{"formula": "monoclinic ZnGaInO4", "sg": "P2/m, monoclinic", "case": "oxygen–oxygen complex (O_i–O_i), cation-ordered cell, M = 1 μB at charge +1, M = 0 μB at charge 0", "xc": "r2SCAN + one-dimensional multiphonon theory with HSE06 coupling", "remark": "one charge is never the lowest (negative U); the pair isn't bound at some charges; one vibration describes it poorly; one charge would lose its carrier to a band; other routes probably dominate; such values missed their lab check badly, and real capture can be far faster", "electron capture cross-section σn at 300 K via direct multiphonon emission, defect charge q = +1 before capture [cm²]": 9.9e-18}
{"formula": "GaN", "case": "boron–tin complex (B_Ga–Sn_Ga), charge state +1, C1 symmetry", "xc": "PBEsol at r2SCAN's lattice", "average B–N bond length over 3 bonds to the defect B [Å]": 1.648}
{"formula": "Nb-N bond-breaking reaction in wet etching of an oxidized niobium nitride surface (modeled as the cluster NbO(OH)2-NHNbO(OH)2) by aqueous H3PO4", "case": "with 3 extra explicit water molecules and 1 M etchant, route where the new group first attaches to the metal", "xc": "ωB97M-V/SMD//B3LYP-D4", "remark": "this method missed its lab check; the change with temperature is unreliable; the metal has fewer neighbors than in many solids, so may react far more easily than its film; the metal may hold too few waters; ωB97M-V's barriers on metals are below measured ones; forms with a further bridge, which can be much lower, were left out", "ΔG‡ at 80 °C (maximum rise in G from the reactants or any prior minimum) [kJ/mol]": 29.0, "log10(k_Eyring/s⁻¹) per bond at 80 °C with 1 mol/L etchant": 8.6, "ΔG‡ at 160 °C (maximum rise in G from the reactants or any prior minimum) [kJ/mol]": 29.2, "log10(k_Eyring/s⁻¹) per bond at 160 °C with 1 mol/L etchant": 9.4}
{"formula": "dimerized Si0.5Ge0.5(100)-(2×1) with all dimer atoms singly capped by chlorine", "case": "etch step (*Ge)2SiCl2 → the surface without it + SiCl2(g) (SiCl2 leaving; once the site has reacted with 1 HCl), at the Si that starts bonded to Cl at 2.05, Cl at 2.07, Ge at 2.40 and Ge at 2.41 Å, whose 2.41 Å bond breaks, whose 2.40 Å bond breaks, 1.22 nm² cell", "xc": "rev-vdW-DF2//r2SCAN+rVV10", "remark": "r2SCAN+rVV10 missed its lab check on barriers; includes the strain of a crowded layer; one random arrangement of the alloy; the saddle may be that of another motion", "activation energy barrier [eV]": 1.25, "backward barrier from the surface-bound products [eV]": 0.09, "overall Ea (max. rise from any state to a later one, incl. desorption) [eV]": 1.92}
{"formula": "monoclinic Ga2O3", "case": "indium–lithium complex (In_Ga–Li_Ga), charge -1, spin 1/2, on the Ga site with 4 O at a mean 1.84 Å and the Ga site with 6 O at a mean 2.00 Å, about C1 symmetry, nucleus: In with 6 O at 2.06 to 2.21 Å, part of the defect, 2.17 Å from the atom with the most spin", "xc": "r2SCAN on HSE06 geometries", "remark": "the isotropic part lacks core polarization", "indium-115 isotropic HFC constant [MHz]": -105, "anisotropic ¹¹⁵In hyperfine interaction constant b (A∥ = a + 2b) [MHz]": -2.99}
{"formula": "H_i close to the Si(001)–SiO2 boundary", "case": "1.2 Å into Si, measured from interface 1, 2 Si bonds (q = +1), 1 Si bonds (q = -1)", "xc": "DFT-HSE06", "remark": "one site in one model; this method missed its lab check", "energy of the +1/-1 charge transition level above the valence-band maximum of silicon [eV]": 0.71, "CTL (+1/-1) depth below the Si CBM [eV]": 0.41, "(+1/-1) charge transition level above the VBM of amorphous SiO2 [eV]": 4.32, "conduction band minimum of amorphous SiO2 minus the (+1/-1) charge transition level [eV]": 3.16}
{"formula": "Y2Si2O7 in non-crystalline form", "case": "one H2 molecule, lowest-energy site in one cell, centered 2.49 Å from the nearest atom of the pristine glass, shortest contact H–O 2.18 Å", "xc": "r2SCAN+rVV10", "remark": "not checked against measurements; a learned potential made the glass", "solution energy (relative to the free gas, negative if bound) [eV]": -0.09, "solution-energy zero-point correction ΔE_ZPE [eV]": 0.11}
{"formula": "porous OSG (SiCOH) with CH3/Si = 2/3 (Si27C18O45H54 cell)", "case": "one NO molecule, lowest-energy site in one cell, centered 2.9 Å from the nearest atom of the pristine glass, shortest contact O–H 2.90 Å", "xc": "r2SCAN on r2SCAN+rVV10 geometries", "remark": "not checked against measurements; the glass is a bond-switching model; the search can miss sites where the gas takes an electron or reacts", "solution energy (relative to the free gas, negative if bound) [eV]": -0.10}
{"formula": "splitting of surface-bound CH2CHCH into surface-bound CH2CCH and H on the Al/Rh-terminated (110) face of RhAl already carrying 5.9 Al(CH3) adsorbates per square nanometer", "case": "slab cell with a surface area of 1.01 nm²", "xc": "r2SCAN+rVV10//rev-vdW-DF2", "remark": "the same calculation in rev-vdW-DF2 missed its lab check on clean surfaces' barriers; the barrier may be far too high, as the path may not begin at the reactant's lowest pose; the layer rearranges into a higher form than its reference, and a lower one may exist; only an estimate, as no saddle converged", "ETS(covered) − ETS(clean), both relative to the gas phase [eV]": 2.14}
{"formula": "reaction 7/3 Al(C2H5)3(g) + RuCl4(g) → RuAl(s) + 4/3 AlCl3(g) + 7 C2H4(g) + 7/2 H2(g)", "xc": "rev-vdW-DF2", "remark": "this method missed its lab check, putting depositions too far uphill", "ΔE_elec of reaction [eV]": -0.98, "reaction free energy ΔG(T = 200 °C, pi = 1 bar for each gas) [eV]": -7.08, "reaction free energy ΔG(T = 300 °C, pi = 1 bar for each gas) [eV]": -8.14, "reaction free energy ΔG(T = 400 °C, pi = 1 bar for each gas) [eV]": -9.20}
{"formula": "gaseous Mo(SiBrF2)Br3", "xc": "ωB97M-V//ωB97X-D3(BJ)", "multiplicity of the most stable spin state": 3}
{"formula": "bare m-ZrO2(-111) surface", "case": "F atom (in CF; bonded to C) of reacted CF2 (split into CF (on O and Zr) and F (on Zr)), areal coverage of 0.75 per square nanometer", "xc": "PBEsol ΔSCF on r2SCAN+rVV10 geometries", "remark": "its lab check passed, but had no case like this; other products may be lower", "BE(F 1s) relative to E_vac of the surface prior to adsorption (single-line experimental calibration) [eV]": 692.00}